First-principles data

Within DFT (r2SCAN), a (111)-oriented surface of Th7CeO16 (Fm-3m, cubic) (remark: on the first side of (111), with the saddle 0.61 eV below the gas) is found to have a barrier to splitting gaseous H2O in the try's functional of 0.00 eV.